Computed values

When an O atom (bonded to 1 In, 2 Ga and 1 Zn; 2.52 Å from the defect) at interstitial H (charge -1; as H on metal; nearest metals Zn at 1.8 Å, In at 1.9 Å, Ga at 2.9 Å, Zn at 2.9 Å and In at 3.1 Å) in amorphous In-Ga-Zn oxide (In:Ga:Zn = 1:4:1) is calculated with HSE06 on r2SCAN geometries (remark: such values missed their lab check; a learned potential made the glass; usually not the lowest form at this charge), the C_Q (e²qQ/h) of ¹⁷O is 2.28 MHz.
We ran transition-state theory on PBEsol with r2SCAN+rVV10's prefactor on a single Cr atom adsorbed at an A-type, square-microfaceted step of Au(111) (remark: the same calculation in r2SCAN+rVV10 missed its lab check on barriers) and found that its k_edge per path for hopping along the step foot (T = 25 °C) is 7600 s⁻¹, its k_edge per path for hopping along the step foot (T = 100 °C) is 440000 s⁻¹, its k_edge per path for hopping along the step foot (T = 250 °C) is 4.4e+07 s⁻¹ and its k_edge per path for hopping along the step foot (T = 400 °C) is 5.8e+08 s⁻¹.